Calculated properties

When bromine substituting for selenium (Br$_{Se}$) (site 2 of 3) in trigonal Zr$_2$SSe$_3$ (P3m1) (1 in 12) is calculated with DFT (LDA) (remark: doubtful), the net spin moment of the cell is 0.001 μB and the largest spin moment on one atom is 0.000 μB. When a neutral antimony antisite on the gallium site (Sb$_{Ga}$) (next to 2 As and 2 Sb) in monoclinic Ga$_3$As$_2$Sb (Cm) (30-atom cell) is calculated with PBEsol0, the net spin moment of the cell is 0.000 μB and the largest spin moment on one atom is 0.000 μB. We ran DFT-PBE on a neutral hafnium vacancy defect (Vac$_{Hf}$) (site 1 of 2) in tetragonal Hf$_2$GeSiO$_8$ (I$\bar{4}$) (24-atom cell) and found that its net spin moment of the cell is 4 μB and its largest spin moment on one atom is 0.573 μB. We ran DFT (LDA) on a neutral nitrogen vacancy defect (Vac$_{N}$) (site 3 of 8) in trigonal Ge$_3$Si$_3$N$_8$ (P3) (28-atom cell) and found that its net spin moment of the cell is 1 μB and its largest spin moment on one atom is 0.099 μB. We ran DFT-PBE on tungsten substituting for niobium (W$_{Nb}$) in schiavinatoite (BNbO$_4$) (1 in 6) and found that its net spin moment of the cell is 1 μB and its largest spin moment on one atom is 0.373 μB. We ran DFT-PBEsol on antimony substituting for silicon (Sb$_{Si}$) (site 2 of 2) in α-trisilicon tetranitride (P31c) (1 in 12) and found that its net spin moment of the cell is 0.995 μB and its largest spin moment on one atom is 0.204 μB. We ran DFT-r2SCAN on a neutral P vacancy (site 1 of 6) in InGa3B2P6 (P3m1) (36-atom cell) and found that its net spin moment of the cell is 1 μB and its largest spin moment on one atom is 0.117 μB. When a neutral hafnium vacancy defect (Vac$_{Hf}$) (site 2 of 2) in trigonal Hf$_3$ZrSe$_8$ (P$\bar{3}$m1) (36-atom cell) is calculated with DFT (LDA) (remark: doubtful), the net spin moment of the cell is 0.000 μB and the largest spin moment on one atom is 0.000 μB.